First-principles data

ordered Sr2SnTe0.5Se2.5 [C2/m]; r2SCAN; Sr-site bond length averaged over the 6 nearest neighbours 3.174 angstrom
Sr2Ta2O7 [C2/m]; r2SCAN; Sr-site bond length averaged over the 6 nearest neighbours 2.488 angstrom
CsRbThSrS4 [P2/m]; HSE06; Sr-site bond length averaged over the 6 nearest neighbours 3.015 angstrom
NaAuSrSe2 [P2/c]; r2SCAN; Sr-site bond length averaged over the 6 nearest neighbours 3.155 angstrom
Sr4O3F2 [C2/m]; r2SCAN; Sr-site bond length averaged over the 6 nearest neighbours 2.530 angstrom